Calculated properties

HSE06 (relaxed in HSE06) predicts that interstitial O in non-crystalline Ga-Zn oxide of metal ratio Ga:Zn = 1:2 (at a site where it rests at charge 0 as a peroxide ion, with O bonded to Zn at 1.97 Å, Ga at 2.21 Å, Zn at 2.24 Å, and O bonded to Zn at 1.93 Å, Zn at 2.00 Å, Fermi level at the conduction band minimum, against ½O2) (remark: a learned potential made the glass; not checked against measurements, and a related check on crystals missed; one site in one model) has an energy of formation for charge state 0 of 0.98 eV and an energy of formation for charge state -1 of 0.16 eV.
r2SCAN+rVV10//rev-vdW-DF2 gives B2 on the silicon-terminated PtSi(011) surface, Miller index referred to axes b < a < c (remark: the same calculation in rev-vdW-DF2 missed its lab check) an E_form using BH3 gas and H2 gas as references of 0.11 eV.
RPBE//rev-vdW-DF2 gives CCO adsorbed on Ru(10-11) (remark: the same calculation in rev-vdW-DF2 missed its lab check) a ΔEf (vs. CH4(g), H2O(g), H2(g)) of 2.76 eV.
r²SCAN predicts that F at an interstitial site in amorphous In-Ga-Zn oxide (In:Ga:Zn = 4:1:1 at. ratio) (fluoride site in the -1 state, F bound to 3 In (2.11, 2.15, 2.64 Å), EF at the CB edge, vs. ½F2) (remark: a learned potential made the glass; not checked against measurements; one site in one model) has an energy of formation for charge state -1 of -3.14 eV.
PBEsol on r2SCAN geometries predicts that a vacancy of Ti in amorphous Ti42Si8N50 (mean over sites) (remark: not checked against measurements; a learned potential made the glass; sites were chosen for an easy hop of the host's atom) has a vacancy formation energy with μ_Ti = E_bulk(Ti) of 3.85 eV.
RPBE//rev-vdW-DF2 predicts that MoBr on Si-terminated Mo3Si(110) (remark: the same calculation in rev-vdW-DF2 missed its lab check) has a formation energy referenced to solid Mo and gas-phase HBr and H2 of -0.76 eV.
rev-vdW-DF2 predicts that CH2CH2OH(ads) on CO-precovered Rh(111) with a CO areal density of 9.9 × 10^14 cm⁻² (periodic surface cell of 1.01 square nanometres) (remark: this method missed its lab check on clean surfaces) has a ΔEf (vs. CH4(g), H2O(g), H2(g)) of 1.72 eV and a coverage-induced change in adsorption energy from the clean surface (positive if weaker) of 0.32 eV.
RPBE//rev-vdW-DF2 predicts that Ru(PF3)4 on Al-terminated RuAl(100) (remark: the same calculation in rev-vdW-DF2 missed its lab check; some starts fell apart, so it may be short-lived) has a reaction energy to form it from solid ruthenium and gaseous HF, PH3 and H2 of -6.25 eV.
r2SCAN+rVV10//rev-vdW-DF2 gives CH3C bound to the Si-terminated (210) face of HfSi (unit cell with b < c < a) (remark: the same calculation in rev-vdW-DF2 missed its lab check) an E_form using CH4 gas and H2 gas as references of 1.81 eV.
r2SCAN+rVV10//rev-vdW-DF2 gives SiCl2CH3 adsorbed on Co(0001) (remark: the same calculation in rev-vdW-DF2 missed its lab check) a ΔEf [CH4(g)/SiH4(g)/HCl(g)/H2(g) reference] of -3.06 eV.
HSE06 (relaxed in HSE06) predicts that an interstitial N2 molecule in a-InGaZnO of composition In:Ga:Zn = 2:1:3 (relative to gas-phase N2 with the Fermi level at the bottom of the conduction band, in the configuration beside a void that for defect charge 0 is molecular N2, one nitrogen atom bonded to no metal and the other to zinc at 2.48 Å) (remark: a learned potential made the glass; not checked against measurements; without dispersion; one site in one model) has an energy of formation for charge state 0 of 2.20 eV.
RPBE//rev-vdW-DF2 gives Ti(CH3)2(ads) on TiSi2(021) (C49 structure, Si termination, a < c < b) (remark: the same calculation in rev-vdW-DF2 missed its lab check; a bond is so stretched that an adsorbate may be little more than its pieces) a formation energy referenced to solid Ti and gas-phase CH4 and H2 of 0.78 eV.
RPBE//rev-vdW-DF2 gives AlCp adsorbed on Al-terminated γ-TiAl(110) (remark: the same calculation in rev-vdW-DF2 missed its lab check) a formation energy (against AlCp(g)) of -1.39 eV and a formation energy referenced to solid Al and gas-phase CH4 and H2 of 5.83 eV.
r2SCAN+rVV10//rev-vdW-DF2 gives NCO on Cu(111) (remark: the same calculation in rev-vdW-DF2 missed its lab check) a ΔEf [NH3(g)/CH4(g)/H2O(g)/H2(g) reference] of 2.31 eV.
optB88-vdW//rev-vdW-DF2 predicts that SiF3* on Ni/Si-terminated NiSi(111) (remark: the same calculation in rev-vdW-DF2 missed its lab check) has a ΔEf (vs. HF(g), SiH4(g), H2(g)) of -4.88 eV.
optB88-vdW//rev-vdW-DF2 predicts that CoH(PF3)3 on Si-terminated CoSi2(111) (remark: the same calculation in rev-vdW-DF2 missed its lab check) has a reaction energy to form it from solid cobalt and gaseous HF, PH3 and H2 of -7.47 eV.
rev-vdW-DF2 gives the cyclo-CCHCHCHCHCH adsorption structure on Ir(111) (remark: this method missed its lab check) an E_form using CH4 gas and H2 gas as references of 5.13 eV.
optB88-vdW//rev-vdW-DF2 predicts that atomic H adsorbed on Mo(110) (remark: the same calculation in rev-vdW-DF2 missed its lab check) has a formation energy E_f with respect to gaseous H2 of -0.67 eV.
HSE06 (relaxed in HSE06) gives Cl at an interstitial site in amorphous In-Ga-Zn oxide (In:Ga:Zn = 2:3:1 at. ratio) (site optimized at q = -1 to chloride, Cl bound to In neighbors at 2.48 Å, 2.70 Å and 2.76 Å, εF at the CBM, Cl chemical potential from ½Cl2) (remark: a learned potential made the glass; not checked against measurements; one site in one model) an energy of formation for charge state -1 of -0.63 eV.
HSE06 gives an interstitial O2 molecule in a-InGaZnO of composition In:Ga:Zn = 1:1:2 (at a void-edge site hosting molecular O2 (S = 1) at q = 0, neither O coordinated to a metal, EF = EC, O2 gas reference) (remark: a learned potential made the glass; not checked against measurements, and a related check on crystals missed; without dispersion; one site in one model) an energy of formation for charge state 0 of 0.94 eV and an energy of formation for charge state -1 of 0.30 eV.
HSE06 predicts that interstitial hydrogen near the interface of a pseudomorphic Si0.75Ge0.25 layer on Si(001) (6.8 Å into the Si from interface 1, bonded to 2 Si at charge +1, bonded to 1 Si at charge -1, Fermi level at the VBM of Si0.75Ge0.25, against H2 molecules) (remark: one site in one model; not checked against measurements) has a formation energy for a defect charge of +1 of 1.13 eV, a formation energy for a defect charge of 0 of 1.79 eV and a formation energy for a defect charge of -1 of 2.17 eV.
PBEsol predicts that the W adatom on bcc W(211) (ideal cut) (remark: not checked against measurements) has a formation energy, with the bulk as the reference state of 1.16 eV.
r2SCAN+rVV10//rev-vdW-DF2 gives Ta(N(CH3)2)4 adsorbed on N-terminated ε-TaN(10-11) (remark: the same calculation in rev-vdW-DF2 missed its lab check) a reaction energy to form it from solid tantalum and gaseous CH4, NH3 and H2 of 3.79 eV.
RPBE//rev-vdW-DF2 predicts that CH3CH(CH3)NCCHN* on Al/Co-terminated CoAl(110) (remark: the same calculation in rev-vdW-DF2 missed its lab check) has a ΔEf (vs. CH4(g), NH3(g), H2(g)) of 6.75 eV.
r²SCAN gives substitutional F on the O site in amorphous Ga-Zn-O (Ga:Zn = 1:5) (O site whose first shell was Zn at 1.96, 2.00, 2.02 and 2.03 Å, electron chemical potential at the CBM, atomic chemical potentials set by ½F2 and ½O2) (remark: a learned potential made the glass; not checked against measurements; one site in one model) an energy of formation for charge state +1 of -0.70 eV.
HISS gives interstitial H near the interfaces of SiO2 on 4H-SiC(0001) and (000-1) (1.0 Å into the 4H-SiC from interface 1, the Si face, (0001), of 4H-SiC against SiO2, bonded to 1 C + 1 Si at charge +1, bonded to 3 Si at charge -1, Fermi level at the VBM of 4H-SiC, against H2 molecules) (remark: one site in one model; its depth differs with its charge; not checked against measurements) a formation energy for a defect charge of -1 of 4.55 eV.
r2SCAN+rVV10//rev-vdW-DF2 predicts that CH3CH(CH2)NC(CH3)NCH(CH3)CH3 adsorbed on θ-CuAl2(001) with Al termination (remark: the same calculation in rev-vdW-DF2 missed its lab check) has a ΔEf (vs. CH4(g), NH3(g), H2(g)) of 6.03 eV.
HISS predicts that interstitial Cl in non-crystalline InGaZnO4 (at a site where it rests at charge -1 as a chloride ion, with Cl bonded to In at 2.47 Å, In at 2.68 Å, Zn at 2.70 Å, In at 2.82 Å, Fermi level at the conduction band minimum, against ½Cl2) (remark: a learned potential made the glass; not checked against measurements; one site in one model) has an energy of formation for charge state -1 of -1.12 eV.
RPBE//rev-vdW-DF2 predicts that IrI adsorbed on Si-terminated IrSi(011) (axes b < a < c) (remark: the same calculation in rev-vdW-DF2 missed its lab check) has a formation energy referenced to solid Ir and gas-phase HI and H2 of -0.44 eV.
r2SCAN+rVV10//rev-vdW-DF2 predicts that SiH3 on tetragonal MoSi2(112) with Si termination (remark: the same calculation in rev-vdW-DF2 missed its lab check) has an E_form using SiH4 gas and H2 gas as references of -0.85 eV.
r²SCAN gives interstitial O in non-crystalline In-Ga oxide of metal ratio In:Ga = 2:1 (site hosting a peroxo group at defect charge 0, each O bound to two In (2.10, 2.12 Å for one and 2.27, 2.33 Å for the other), Fermi level at the bottom of the conduction band, with respect to 1/2 O2) (remark: a learned potential made the glass; not checked against measurements, and a related check on crystals missed; one site in one model) an energy of formation for charge state 0 of 1.04 eV and an energy of formation for charge state -2 of -0.23 eV.
r²SCAN gives an O vacancy near the interface of SiO2 on Si(110) (4.7 Å into the amorphous SiO2 from interface 2, at a site bonded to 2 Si, Fermi level at the VBM of Si, against O2 molecules) (remark: one site in one model; not checked against measurements) a formation energy for a defect charge of +2 of 7.65 eV, a formation energy for a defect charge of +1 of 7.87 eV and a formation energy for a defect charge of 0 of 5.24 eV.